Calculated properties

Compound	Space group	System	Theory	Rate at which polar phonons scatter holes in the pure crystal at 300 K [per ps]	Seebeck coefficient with 10¹⁹ holes per cm³ at 300 K by AMSET [μV/K]
BBe2CuS4	I-4, no. 82	temperature: 300, bands: hse06, carriers: holes, doping: 19	AMSET (r²SCAN's bands fitted to HSE06's, with spin-orbit coupling)	7.8	338